compound  space group  system  functional  remark  ω_max(Γ) [1/cm]
LiSbSe2  R-3m, No. 166  -  GGA-PBEsol  without LO-TO splitting  247
potassium bismuth tungstate (KBiW2O8)  I-4, No. 82  -  GGA-PBEsol  without LO-TO splitting  907
LuNbAl4  F-43m  -  GGA-PBEsol  without LO-TO splitting  500
SrAuZnSi2  I-4m2, No. 119  -  GGA-PBEsol  without LO-TO splitting  407
BaPdZnIn  R3m, No. 160  -  r2SCAN meta-GGA  without LO-TO splitting  178
Mg2BeP2  P3m1, No. 156  -  GGA-PBEsol  without LO-TO splitting  545
TiS  P63/mmc  +1.5% shear strain between [11-20] and [1-100]  DFT-LDA  without LO-TO splitting  371
dicobalt carbide (Co2C)  Pnnm, No. 58  ε_[100] = -2.4%, uniaxial  MACE-MPA-0 (machine-learned potential)  without LO-TO splitting  503
CaLa2Li3  P4/mmm, No. 123  -  r2SCAN meta-GGA  without LO-TO splitting  301
ordered CdS0.25Se0.75  Pm, No. 6  -  PET-OMat-S (machine-learned potential)  without LO-TO splitting  246
KIn3As2Te2  P-4m2  -  PET-OMat-S (machine-learned potential)  without LO-TO splitting  203
BaHfBi2O8  C2/m, No. 12  -  r²SCAN+D3(BJ)-ATM  without LO-TO splitting  740